Computed values

Pb6S5 (C2/m) by r2SCAN+rVV10 → resistivity times mean free path along worst axis 317 ×10⁻¹⁶ Ω m²
Sc3RuZn2 (P4/mmm) by r²SCAN → mean Bader charge (Sc) 1.47 e, mean Bader charge (Ru) -1.84 e, mean Bader charge (Zn) -1.29 e
BaAu4 (I4/mmm) by r²SCAN → density 12.6 g/cm³
In₃CoY₃Ge₂ (P6̄2m, No. 189) by r²SCAN → shear modulus 57.8 GPa, Young's modulus 140 GPa, Poisson ratio 0.21, density 6.99 g/cm³, hydrostatic bulk modulus 81.4 GPa, universal anisotropy index 0.17